{"formula": "monoclinic zirconium oxide", "sg": "P21/c, monoclinic", "case": "defect pair of a native O interstitial and Si substituting for Zr, charge -2, on the O site with 3 Zr at 2.05 to 2.16 Å, atom: Zr with 8 O at 2.05 to 2.36 Å, 1.9 Å from the defect", "xc": "PBEsol ΔSCF on r2SCAN geometries", "remark": "such values missed their lab check, which had only other elements", "core-level Zr 3d binding-energy shift (relative to the perfect crystal) [eV]": -0.46}
{"formula": "amorphous In-Zn-O with In:Zn = 1:1", "case": "O atom (bonded to 2 In and 1 Zn at 1.89 to 2.14 Å), defect-free, quenched sample 2", "xc": "r2SCAN", "remark": "such values missed their lab check; a learned potential made the glass", "quadrupole coupling C_Q of ¹⁷O [MHz]": 6.35, "field-gradient asymmetry η": 0.34}